DFT results

Crystal & Symmetry & Case & Functional & Remark & Result \\
\hline
TbS$_{2}$ & #14 & p-type transport & r2SCAN with spin–orbit coupling & The undoped crystal's own electrons and holes change the coefficient by 10 μV/K or more up to 10¹⁸ per cm³ at 600 K and up to 10¹⁹ at 900 K, and the second set's often at heavier doping and lower temperature too. Those values hang on the gap, and on giving electrons and holes the same relaxation time. r2SCAN usually makes a gap too narrow. In the DFT code and without spin-orbit coupling, HSE06 gives these bands a gap of 1.06 eV & S (900 K, doping 1e+18 cm⁻³) 227 uV/K; S (900 K, doping 1e+19 cm⁻³) 451 uV/K; S (900 K, doping 1e+20 cm⁻³) 280 uV/K; S (900 K, doping 1e+21 cm⁻³) 88 uV/K \\
BaSrAuP & #216 & - & HSE06 with spin–orbit coupling & - & intrinsic σ/τ at 600 K 0.0035 ×10¹⁸ per Ω m s; intrinsic σ/τ at 900 K 0.12 ×10¹⁸ per Ω m s \\